Crystal; System; Theory; Remark; Result
t-Hf0.5Zr0.5O2:Y (P42/nmc) with 6.25% Y on the cation sublattice and 1.56% charge-compensating V_O on the O sublattice; lattice-matched to the polar phase's (111) plane under +2% biaxial strain, own minimum-energy orientation, cation disorder from a single Hf15Zr15Y2O63 SQS; r2SCAN+rVV10; the tetragonal cell is distorted, and is tetragonal only on average; "Bader charge of Y (average) 2.26 e; Bader charge of Hf (average) 2.73 e; Bader charge of Zr (average) 2.69 e; Bader charge of O (average) -1.36 e"
Ruddlesden-Popper Sr2TiO4; stress-free, space group I4/mmm, the ideal Ruddlesden-Popper cell's axes a ≤ b, single domain at 0 K and fixed strain; r2SCAN+rVV10 with PBEsol's Born charges and ε∞; this method missed its lab check; "differential permittivity along b averaged over fields from −1 to +1 MV/cm 67.4; ΔP_b from 0 to 1 MV/cm (E ∥ b) 5.88 μC/cm²; volumetric capacitive energy density at 1 MV cm⁻¹ along b 2.85 J/cm³"